Calculations on Ti5Rh6Sn (Immm) with r2SCAN meta-GGA yield an atomic volume of 15.1 Å³/atom.